tetragonal MgHgS2 in P-4m2, #115 by DFT-r2SCAN -> bulk modulus B 59 GPa
cubic ScP (scandium phosphide) in Fm-3m, #225, same cell size and shape as ScAs by DFT-PBE -> bulk modulus B 66 GPa
TiNi2Sn in Fm-3m, at 4 GPa by PET-OMAD-S (machine-learned potential) -> bulk modulus B 178 GPa
rhombohedral ScYAl2N4 in R3m, #160 by DFT-PBEsol -> bulk modulus B 213 GPa